According to rev-vdW-DF2, Al(dmap)I2 adsorbed on Al/Cu-terminated η2-CuAl(001) (axes b < c < a) (dmap: 1-dimethylamino-2-propoxide) (remark: some starts fell apart, so it may be short-lived) has a shortest bond from adsorbate Al to surface Cu of 2.35 Å, a shortest bond from adsorbate Al to surface Al of 2.84 Å, a shortest bond from adsorbate O to surface Al of 1.92 Å, a shortest bond from adsorbate N to surface Al of 2.19 Å, a shortest bond from adsorbate I to surface Al of 2.81 Å and a longest C-C bond length within the adsorbate of 1.53 Å. At the rev-vdW-DF2 level, AlH(CH3)Cl adsorbed on Al/Cu-terminated θ-CuAl2(101) shows a shortest bond from adsorbate Al to surface Cu of 2.42 Å, a shortest bond from adsorbate Al to surface Al of 2.78 Å, a shortest bond from adsorbate Cl to surface Al of 2.44 Å, a shortest bond from adsorbate H to surface Al of 1.76 Å, a Al-C bond length within the adsorbate of 1.96 Å and a C-H bond length within the adsorbate of 1.10 Å.